{"compound": "zinc-blende BN", "system": "Si-vacancy pair (Si_B–Vac_N), global-minimum configuration found for each charge state", "method": "r²SCAN", "remark": "not checked against measurements", "lowest principal value of the elastic dipole (positive if it expands the crystal) (charge 0) [eV]": -13.1, "middle principal value of the elastic dipole (positive if it expands the crystal) (charge 0) [eV]": 18.4, "highest principal value of the elastic dipole (positive if it expands the crystal) (charge 0) [eV]": 18.4}